Computed values

With RPBE//rev-vdW-DF2, we obtain for the loss of one H atom from adsorbed NH3 to the Ru(0001) surface, leaving NH2* and H*, at a NH precoverage of 9.8 per nm² (slab area 1.02 × 10⁻¹⁴ cm² per cell) (remark: the layer rearranges into a higher form than its reference, and a lower one may exist; the reactant is unbound in this method, so this means little) an E_a from the adsorbed reactant of 1.34 eV.